Calculated properties

Formula, Space group, Case, Functional, Result
tetragonal La2Ni2GeSi, P4mm, "Zn substitutional on Si, site fraction 1/4", r2SCAN+rVV10+SOC, electronic density of states near the Fermi level (within about 0.4 eV) 0.712 states/eV per atom
monoclinic Sn2Ge13Si, Cm, -, hybrid DFT (HSE06), electronic density of states near the Fermi level (within about 0.4 eV) 0.021 states/eV per atom
tetragonal TiNi4Al5, P4/mmm, -, r2SCAN+rVV10, electronic density of states near the Fermi level (within about 0.4 eV) 0.487 states/eV per atom
D022 titanium trialuminide, I4/mmm, "Mg substitutional on Ti, 20% Mg-doped", WC, electronic density of states near the Fermi level (within about 0.4 eV) 0.403 states/eV per atom
B2 NiMn, -, -, BLYP, electronic density of states near the Fermi level (within about 0.4 eV) 0.833 states/eV per atom; spin polarization near the Fermi level -43.60 %; largest atomic spin magnetic moment 3.401 μB
monoclinic Sr2LaRh, Cm, "neutral interstitial Rh, simulation box of 36 atoms", r2SCAN+SOC, electronic density of states near the Fermi level (within about 0.4 eV) 0.713 states/eV per atom
tetragonal AgCuPS4, I-4, "neutral Ag vacancy, simulation box of 35 atoms", hybrid DFT (HSE06), electronic density of states near the Fermi level (within about 0.4 eV) 0.480 states/eV per atom
trigonal Hf3Ta2NbC6, P3m1, "Ti substitutional on Hf (site 2 of 3), site fraction 1/9", DFT (PBEsol), electronic density of states near the Fermi level (within about 0.4 eV) 0.258 states/eV per atom